1. Pd7Zn3 [P4/mmm, tetragonal], spin-orbit: if heavy: r2SCAN meta-GGA resistivity at 300 K of a square wire 8 nm wide in r2SCAN, with any correction for spin-orbit coupling 11.2 μΩ cm
2. TiCu4Si [Cmcm, orthorhombic], spin-orbit: if heavy: r2SCAN meta-GGA resistivity at 300 K of a square wire 8 nm wide in r2SCAN, with any correction for spin-orbit coupling 22.8 μΩ cm
3. NiCu4Zn4 [I4/mmm, tetragonal], spin-orbit: if heavy: r2SCAN meta-GGA resistivity at 300 K of a square wire 8 nm wide in r2SCAN, with any correction for spin-orbit coupling 13.2 μΩ cm
4. Ti4Be5Si3 [P2]: r2SCAN meta-GGA resistivity at 300 K of a square wire 8 nm wide in r2SCAN, with any correction for spin-orbit coupling 42.5 μΩ cm, Drude lifetime of the electrons at 300 K in r2SCAN, with any correction for spin-orbit coupling 37.2 fs, phonon-limited resistivity at 77 K by Ziman's formula in r2SCAN, with any correction for spin-orbit coupling 0.89 μΩ cm, plasma energy in r2SCAN, with any correction for spin-orbit coupling 2.62 eV, rise of the phonon-limited resistivity with temperature at 300 K 0.455 % per K, ratio of the highest to the lowest resistivity by direction in r2SCAN, with any correction for spin-orbit coupling 1.31
5. Pd6Ag5Zn [Immm, orthorhombic]: r2SCAN meta-GGA resistivity at 300 K of a square wire 8 nm wide in r2SCAN, with any correction for spin-orbit coupling 21.7 μΩ cm, Drude lifetime of the electrons at 300 K 58.2 fs, phonon-limited resistivity at 77 K by Ziman's formula in r2SCAN, with any correction for spin-orbit coupling 0.50 μΩ cm, plasma energy in r2SCAN 5.65 eV, rise of the phonon-limited resistivity with temperature at 300 K in r2SCAN, with any correction for spin-orbit coupling 0.350 % per K, ratio of the highest to the lowest resistivity by direction in r2SCAN, with any correction for spin-orbit coupling 1.07
6. LiCuBe6Al [P3m1]: r2SCAN meta-GGA resistivity at 300 K of a square wire 8 nm wide in r2SCAN, with any correction for spin-orbit coupling 29.3 μΩ cm, Drude lifetime of the electrons at 300 K in r2SCAN, with any correction for spin-orbit coupling 17.3 fs, phonon-limited resistivity at 77 K by Ziman's formula in r2SCAN, with any correction for spin-orbit coupling 0.63 μΩ cm, plasma energy in r2SCAN, with any correction for spin-orbit coupling 4.32 eV, rise of the phonon-limited resistivity with temperature at 300 K 0.529 % per K, ratio of the highest to the lowest resistivity by direction in r2SCAN, with any correction for spin-orbit coupling 1.42
7. BaAg4Cd [P-6m2], spin-orbit: if heavy: r2SCAN meta-GGA resistivity at 300 K of a square wire 8 nm wide in r2SCAN, with any correction for spin-orbit coupling 13.6 μΩ cm
8. Y4ZrRh2N [C2/c, monoclinic], spin-orbit: if heavy: r2SCAN meta-GGA resistivity at 300 K of a square wire 8 nm wide in r2SCAN, with any correction for spin-orbit coupling 132.2 μΩ cm